According to GW (G0W0@PBEsol), ScMg₃AlO₆ (space group R3m, #160) has a calculated energy gap of 5.55 eV.